Simulation summary

amorphous SiO2 surface with an OH density of 4.1 nm⁻², reaction C2F3O2* + H2O → CF3COOH + OH* at a full inhibitor layer of CF3COOH (bound by CF3COOH + OH* → C2O2F3* + H2O; 3.4 per nm²), cell footprint 1.45 nm² by r2SCAN+rVV10 (remark: an unconfirmed saddle; one patch of a glass that a learned potential made; the slab has a lower form) -> Bader charge of the reacting Si atom at the transition state 3.35 e, Bader charge of the reacting H atom at the transition state 0.66 e